InF (P4/nmm) | r2SCAN meta-GGA | crystal density 5.58 g/cm3 | cohesive energy (E_coh) 3.49 eV/atom | D(E_F) 0.018 per eV per atom
OsSb2O7 (Cc) | r2SCAN+rVV10 | crystal density 7.83 g/cm3 | energy relative to competing phases 86 meV per atom | cohesive energy (E_coh) 4.71 eV/atom | D(E_F) 0.23 per eV per atom
AgCu2AsO4 (C2/c) | r2SCAN+rVV10 | crystal density 6.19 g/cm3 | energy relative to competing phases 66 meV per atom | cohesive energy (E_coh) 4.08 eV/atom
CuIn2GeO6 (C2/m) | r2SCAN meta-GGA | crystal density 5.92 g/cm3 | energy relative to competing phases 195 meV per atom | cohesive energy (E_coh) 4.40 eV/atom
CuCo2FeO5 (P21/m) | r2SCAN+U | crystal density 6.01 g/cm3 | energy relative to competing phases 82 meV per atom
WSbO5 (P21/c) | r2SCAN+rVV10 | crystal density 7.37 g/cm3 | energy relative to competing phases 22 meV per atom | cohesive energy (E_coh) 5.62 eV/atom
In2TaO5 (I4/m) | r2SCAN meta-GGA | crystal density 7.05 g/cm3 | energy relative to competing phases 117 meV per atom | cohesive energy (E_coh) 5.61 eV/atom
BaSrTiF6 (P21/c) | r2SCAN+U | crystal density 4.61 g/cm3 | energy relative to competing phases 54 meV per atom
YMgAuO3 (R3m) | r2SCAN meta-GGA | crystal density 6.72 g/cm3 | energy relative to competing phases 81 meV per atom | cohesive energy (E_coh) 5.54 eV/atom
CsPO3 (Cmce) | r2SCAN meta-GGA | crystal density 3.73 g/cm3 | energy relative to competing phases 16 meV per atom | cohesive energy (E_coh) 4.95 eV/atom
Cu2HfRuS5 (Pmn21) | r2SCAN+rVV10 | crystal density 6.20 g/cm3 | energy relative to competing phases 64 meV per atom | cohesive energy (E_coh) 4.98 eV/atom | D(E_F) 0.14 per eV per atom
Sn2MoO7 (P1) | r2SCAN+rVV10 | crystal density 6.15 g/cm3 | energy relative to competing phases 20 meV per atom | cohesive energy (E_coh) 5.28 eV/atom
Gd2MoO5 (P63/mmc) | r2SCAN meta-GGA | crystal density 8.02 g/cm3 | energy relative to competing phases 266 meV per atom | cohesive energy (E_coh) 6.41 eV/atom
LaFe2SiC (Cmcm) | r2SCAN meta-GGA | crystal density 6.40 g/cm3 | energy relative to competing phases 82 meV per atom | cohesive energy (E_coh) 5.40 eV/atom | D(E_F) 0.39 per eV per atom
Zr2TeBr2 (P63/mmc) | r2SCAN+D4 | crystal density 6.18 g/cm3 | energy relative to competing phases 26 meV per atom | D(E_F) 0.08 per eV per atom
TcFeCo2 (Cmcm) | DFT (PBEsol) | crystal density 10.39 g/cm3 | energy relative to competing phases 16 meV per atom | D(E_F) 0.92 per eV per atom